DFT results

| formula | symmetry | theory | principal component of the electric field gradient at the oxygen site [×10²¹ V/m²] | (Vxx − Vyy)/Vzz at the O site | magnitude of the O quadrupole coupling constant [MHz] | position of the highest-frequency peak in the oxygen NQR spectrum [MHz] |
|---|---|---|---|---|---|---|
| TaPdAcO6 | P-31c | DFT-r2SCAN | 10.5 | 0.14 | 6.50 | 1.94 |